| compound | symmetry | case | method | result |
|---|---|---|---|---|
| ScRuAl | P4/nmm | (001) surface | DFT (r2SCAN) | γ_surf 0.80 J m⁻² |
| Pd3Cu | I4/mmm, No. 139 | - | DFT (r2SCAN) | mass density 11.22 g cm⁻³; energy above the lowest-energy combination of other phases 6 meV/atom; cohesive energy Ec 4.10 eV atom⁻¹; electronic DOS g(EF) 1.06 per eV per atom |